Calculated properties

WN (space group Pm-3m), (110) surface, 12.5 Å film | hybrid DFT (HSE06) | density of states within about 0.2 eV of the Fermi level 0.330 states/eV per atom
(100) Cu5Au surface (space group Cmmm, orthorhombic), 9.2 Å slab | r2SCAN+SOC (remark: doubtful: the k-mesh, or the interpolation on it, may be too coarse) | density of states within about 0.2 eV of the Fermi level 0.403 states/eV per atom
marcasite-type nickel diselenide (space group Pnnm, orthorhombic) | DFT (LDA) | density of states within about 0.2 eV of the Fermi level 0.602 states/eV per atom
(110) SnIr2Sc3 surface (space group P4/mmm, tetragonal), 8.8 Å slab | vdW-DF3-opt2 | density of states within about 0.2 eV of the Fermi level 0.646 states/eV per atom
(11-20) GaMn4C2As surface (space group P-6m2, hexagonal), 4.4 Å slab | DFT (PBEsol) | density of states within about 0.2 eV of the Fermi level 0.621 states/eV per atom | spin polarisation near the Fermi level -24.74 % | largest spin moment on one atom 2.389 μB
(11-20) TiZr2N surface (space group P63/mmc, hexagonal), 6.3 Å slab | DFT (LDA) | density of states within about 0.2 eV of the Fermi level 1.351 states/eV per atom
(001) Al3Ga2Zr surface (space group C2/c, monoclinic), 15.6 Å slab | HSE12s | density of states within about 0.2 eV of the Fermi level 0.239 states/eV per atom
GaIrSrBa (space group R3m, rhombohedral) | DFT (r2SCAN) | density of states within about 0.2 eV of the Fermi level 0.761 states/eV per atom | mean Fermi velocity 2.716 10⁵ m/s
Zn4Ca5Ge, (110) surface slab, thickness: approx. 10 Å, indexing: ordered cell, substitution: Sr for outermost Ca | DFT (PBEsol) | density of states within about 0.2 eV of the Fermi level 0.815 states/eV per atom
(110) NiRhMo2 surface (space group Pmmm, orthorhombic), 4.4 Å slab | DFT (r2SCAN) | density of states within about 0.2 eV of the Fermi level 0.964 states/eV per atom
InNiPtHf, (110) surface slab, thickness ~9 Å, Ga replacing the outermost In atoms | rMS-RPBEl | density of states within about 0.2 eV of the Fermi level 0.656 states/eV per atom
(110) AlAgAu2 surface (space group P4/mmm, tetragonal), 6.6 Å slab | r2SCAN+D3(BJ) (remark: doubtful) | density of states within about 0.2 eV of the Fermi level 0.263 states/eV per atom